First-principles data

We ran G0W0@ωB97X-D3(BJ)//ωB97X-D3(BJ) on gaseous Zn(tBu) (name: (tert-butyl)zinc) (remark: not checked against measurements) and found that its binding energy of occupied level 1 counted down from the HOMO, degenerate levels counted once is 6.8 eV, its binding energy of occupied level 2 counted down from the HOMO, degenerate levels counted once is 8.8 eV, its binding energy of occupied level 3 counted down from the HOMO, degenerate levels counted once is 9.8 eV, its binding energy of occupied level 4 counted down from the HOMO, degenerate levels counted once is 11.9 eV, its binding energy of occupied level 5 counted down from the HOMO, degenerate levels counted once is 13.2 eV and its binding energy of occupied level 6 counted down from the HOMO, degenerate levels counted once is 13.6 eV.
We ran PBEsol (partly with r2SCAN force constants) + T-matrix and Boltzmann transport on N at an interstitial site (N_i) in wurtzite beryllium oxide in P6_3mc, No. 186 (q = -1, defect density 1×10²⁰ cm⁻³, without phonon-carrier scattering, orientational average) (remark: the same calculation in r2SCAN missed its lab check on dopants that give free carriers; the defect's scattering is probably a little low) and found that its phonon thermal conductivity at 300 K including only the defect's force-constant perturbation and not its mass is 168 W m⁻¹ K⁻¹.